LAK on r²SCAN geometries predicts that indium-doped c-ZnS (F-43m) (In on 6.25% of Zn sites, 1.6×10²¹ In atoms per cm³) (periodic neutral impurities, r2SCAN lattice of the undoped host, spin-orbit coupling neglected) (remark: not checked against measurements) has a mean energy of the minority-spin In s level in the conduction band (above the valence band edge) of 3.50 eV, a bottom of the minority-spin In s level in the conduction band (above the valence band edge) of 3.08 eV, a top of the minority-spin In s level in the conduction band (above the valence band edge) of 3.57 eV, a filling of the minority-spin In s level in the conduction band of 0.0 % and a share on In of the minority-spin In s level in the conduction band of 45 %. r²SCAN predicts that Ni on Al's site in Al7BN8 (space group Cm) (an ordered alloy, on the 4b site with 4 N neighbours at a mean 1.90 Å) has a Ni site-projected magnetic moment inside the PAW augmentation sphere, defect charge 0 of 1.75 μB, a Ni site-projected magnetic moment inside the PAW augmentation sphere, defect charge -1 of 1.50 μB and a Ni site-projected magnetic moment inside the PAW augmentation sphere, defect charge -2 of 0.96 μB. ωB97X-D3(BJ) gives the gas-phase proton-transfer reaction SiH2IOCH3 + CH3OH → SiH2(OCH3)2 + HI a molar activation entropy from infinitely separated reactants along the singlet reaction path at 1 bar and 298 K of -175.8 J/(mol K) and a ΔE_ZPE (singlet TS minus separated reactants) of 7.2 kJ mol⁻¹. HSE06 ΔSCF on HSE06+D3(BJ) geometries gives an O atom (bonded to 2 Hf at 1.92 to 1.98 Å with an angle of 116°; 2.4 Å from the defect's centre; 1.2 Å into the amorphous HfO2 from the interface) at an O vacancy (charge +1; spin moment 1 μB; 3.2 Å into the amorphous HfO2 from the interface) in a stack of amorphous HfO2 on monolayer WS2 (remark: atoms' shifts narrowly missed their lab check; one small model of the interface; the mean of any spin-split line) an O 1s chemical shift from the average binding energy in the bulk-like region of the amorphous HfO2 in the absence of the defect of -0.45 eV. rev-vdW-DF2 predicts that the reaction SiN(CH3)2* → N(CH3)2* + Si* on Sc/Si-terminated ScSi(010) (axes c < a < b) (remark: not checked against measurements) has a reaction energy at infinite separation of the adsorbed species of -0.44 eV. RPBE//rev-vdW-DF2 gives SiH overlayer on Rh(100) (in-plane cell area 1.16 nm²) an E_form per adsorbate (mean, 0.9 nm⁻², reference states SiH4(g), H2(g)) of -2.11 eV, an E_form per adsorbate (mean, 5.2 nm⁻², reference states SiH4(g), H2(g)) of -2.18 eV, an E_form per adsorbate (mean, 7.7 nm⁻², reference states SiH4(g), H2(g)) of -2.15 eV, an E_form per adsorbate (mean, 10.3 nm⁻², reference states SiH4(g), H2(g)) of -1.97 eV, an E_form per adsorbate (mean, 12.0 nm⁻², reference states SiH4(g), H2(g)) of -1.76 eV and an E_form per adsorbate (mean, 13.8 nm⁻², reference states SiH4(g), H2(g)) of -1.54 eV. r²SCAN+rVV10 gives one H2O molecule in amorphous CaMgSi2O6 (at one cell's bottleneck, in a ring of 3 Ca, 1 Mg, 2 Si and 6 O atoms, centred 1.14 Å from the nearest atom of the undisturbed glass, closest contact H to O 1.37 Å, at the transition state) (remark: a learned potential made the glass; bonds of the glass change; for the intact gas, which may also react with the glass; a lower path may be missing) a QTAIM charge of the molecule of -0.08 e, a maximum intramolecular bond distance of 1.031 angstrom, a maximum displacement magnitude among the glass matrix atoms of 1.09 angstrom and a distortion energy of the glass matrix of 1.76 eV. HSE06 predicts that interstitial Rh in diamond cubic Si (space group Fd-3m) (charge +1, spin 1, about Td symmetry, nucleus: Si with 4 Si at 2.35 Å, 5.93 Å from the atom with the most spin, mean of 12 alike) has a Voronoi spin population of the atom of 0.004 electrons and a net p-electron spin within the atom's projector augmented-wave sphere of 0.002 electrons. r²SCAN gives an O atom (neighbours Ga at 1.87 Å (which has 4 O), Zn at 1.95 Å (4 O), In at 2.11 Å (3 O); 3.5 Å from the defect) at an O vacancy holding one H (charge 0; as H on metal; the missing O was bonded to 1 In, 1 Ga and 2 Zn; nearest metals In at 1.6 Å, Zn at 2.3 Å, Zn at 2.4 Å, Ga at 2.4 Å and Ga at 3.5 Å) in amorphous phase of In-Ga-Zn-O with 1:1:2 cation stoichiometry (remark: not checked against measurements; a learned potential made the glass; this form is never the stable one in HSE06) a ¹⁷O isotropic hyperfine coupling constant of -65.9 MHz, a principal ¹⁷O hyperfine coupling constant of smallest magnitude of -52.4 MHz, an intermediate-magnitude principal value of the ¹⁷O hyperfine tensor of -52.8 MHz and a largest-magnitude principal value of the ¹⁷O hyperfine tensor of -92.4 MHz. HSE06 predicts that Si on Hf's site near the interface of amorphous HfO2 on amorphous In3GaZn2O8 (2.5 Å into the amorphous HfO2 from interface 1, at a site bonded to 8 O) (remark: one site in one model; this method missed its lab check) has an isotropic part of the 17O hyperfine tensor at the atom with the largest spin, charge state +3 of -42.7 MHz. r²SCAN predicts that substitutional Rh on the N site in WN (space group #221) (remark: not checked against measurements) has a defect formation energy of dissolved Rh, chemical potentials set by bulk Rh and N2 of 3.75 eV. ωB97M-V/SMD//B3LYP-D4 predicts that the aqueous oxidation of the Si-Si bond of SiH(OH)-SiH2 in the ring SiH(OH)(SiH2)3 (a cluster model of amorphous silicon) by HO2⁻ (multistep oxidation in 1 M etchant with 3 extra explicit solvent waters) (remark: this method missed its lab check) has a Gibbs energy of activation at 25 °C taken as the largest increase from the reactants or any preceding minimum on or off the reaction path of 41.8 kJ mol⁻¹ and a log10 of the Eyring rate constant per bond (s⁻¹) at 25 °C and 1 M etchant of 5.5. r²SCAN predicts that a pair made of substitutional La on the Hf site and an O monovacancy in ordered Hf0.5Zr0.5O2 (space group #7) (+1 charge state, polar o-phase, Hf and Zr ordered on alternate (001) planes, O site with O–Hf = 2.04–2.13 Å (×2) and O–Zr = 2.17 Å (×1)) has an atoms-in-molecules (AIM) charge of one zirconium atom 3.9 Å from the defect's center of 2.68 e, an O Bader charge averaged over 3 atoms located 4.8 Å from the center of the defect of -1.33 e and an atoms-in-molecules (AIM) charge of one zirconium atom 5.3 Å from the defect's center of 2.67 e. harmonic transition-state theory on rev-vdW-DF2 gives the reaction Co(iPr-amd)2* → Co(CH3CH(CH2)NC(CH3)NCH(CH3)CH3)(iPr-amd)* + H* on Co/Si-terminated CoSi(100) precovered with 3.8 I per nm² (1.56 nm² cell, iPr-amd: N,N'-diisopropylacetamidinate) (remark: this method missed its lab check on clean surfaces' barriers; the barrier may be too high, as the path starts above the reactants' lowest state; the search may have missed a lower arrangement of the layer; any barrier to entering the layer is left out; may be too fast, as any rise to the separated fragments isn't counted) a common logarithm of the reaction probability per surface collision from the gas phase at 300 °C, layer blocking not included of 0.0. DD-r²SCAN predicts that a pair made of substitutional Mg on the Si site and substitutional P on the C site in 4H-SiC (on the quasi-cubic site of C and the quasi-cubic site of Si, net spin 1 μB at charge 0 and 0 μB at charge -1) has a ΔQ (0/-1) of 0.90 amu^½ Å and a ΔR_max between charge states 0 and -1 of 0.07 angstrom. PBEsol gives a pair made of substitutional C on the S site and a W monovacancy in 2H-WS2 (2H polytype, at the measured lattice, charge -2, C1 symmetry, local vibrational mode: the 3rd highest of 4) an ω_harm of 518 cm-1. RPBE//rev-vdW-DF2 predicts that CH2CHCHO* → CH2CHCO* + H* on Ni(111) (remark: not checked against measurements) has a reaction energy at infinite separation of the adsorbed species of 0.06 eV. optB88-vdW on rev-vdW-DF2 geometries gives an ordered monolayer of the amine C10H6F17N (R-NH2 → RNH2*, R = 1H,1H,2H,2H-perfluorodecyl) on adsorbate-free Pt(111) surface (grafting density 3.75 molecules/nm², 1 per simulation cell) (remark: not checked against measurements; noisy by about 0.05 eV) a work function of the unfunctionalized surface of 5.98 eV. r²SCAN+rVV10 predicts that a loss peak (mostly the C-H stretch of CH3 bonded to N; the lower in wavenumber of 2 such) in the infrared difference spectrum (after less before, reacting groups only, field normal to the surface, 20 cm-1 line width) of the step NMe2* → MeN=CH2* + H* (earlier: NMe2 is adsorbed alone) on bare molybdenum (110) substrate (in-plane cell area of 1.1 nm²) (remark: not checked against measurements; the product may have lower forms) has an IR band strength lost per cell, taken as that of one line with the same peak amplitude of 13 km/mol. RPBE on r²SCAN geometries gives the recoil ejection of SiF from the surface of β-Si3N4(0001) with 6.0 NH2 and 6.0 NH per nm², then modified (NH2 replaced by F: 0.7 per nm²) (recoil group: whole SiF, direction: outward normal, Si-N bonds to surface: 3, depth of group's Si below highest atom: 2.32 Å, cell: 1.50 nm², temperature: 0 K) (remark: not checked against measurements) an unrelaxed binding energy of SiF (cost of removal as a neutral unit, all atoms fixed) of 11.81 eV. PBEsol ΔSCF on r²SCAN+rVV10 geometries gives a surface Hf atom (bonded to 6 O, and to N of the adsorbate; 1.1 Å below the adsorbate-free surface's top heavy atom) beside intact adsorbed HNMe2 on pristine monoclinic HfO2(-111) (coverage 0.76 × 10¹⁴ cm⁻²) (remark: its lab check passed, but had no case like this; less sure for a transition metal in a compound) an EB(Hf 4f7/2) − EB(substrate Hf 4f7/2) of 0.16 eV. r²SCAN predicts that an In atom (with a share of the trapped electrons; neighbours O at 2.25, 2.26, 2.29 and 2.61 Å; nearest metal Ga at 2.73 Å; 2.8 Å from the defect) at interstitial H (charge -1; as a hydroxyl; nearest metals Ga at 2.5 Å, Ga at 2.5 Å, Ga at 2.8 Å, In at 2.8 Å and In at 3.0 Å) in amorphous phase of In-Ga-Zn-O with 1:2:1 cation stoichiometry (remark: a learned potential made the glass; it may ionize in a larger cell; metals trap two of the electrons, and in HSE06 such forms are almost never as stable as charge +1; includes a lasting rearrangement of the glass) has a Δns in the atomic sphere relative to the same atom without the defect of 0.30. ωB97M-V//PBE0-D3(BJ) gives the gas-phase reaction CH2CCHNCH2 → CH2CCH + CH2N (remark: not checked against measurements) a ΔrH(298 K) of 269.8 kJ mol⁻¹. PBEsol on HSE06 geometries predicts that a pair made of substitutional C on the O site and substitutional Ga on the Al site in corundum (Al2O3) (charge +3, spin 1/2, about C1 symmetry, nucleus: O with 4 Al at 1.85 to 2.01 Å, 2.49 Å from the atom with the most spin) has a ¹⁷O hyperfine coupling (Axx + Ayy + Azz)/3 of -14.0 MHz, a ¹⁷O dipolar hyperfine coupling T (A∥ = a_iso + 2T) of -7.39 MHz, a ¹⁷O nuclear quadrupole coupling e²Qq/h of 2.65 MHz and a Voronoi spin population of the atom of 0.046 electrons.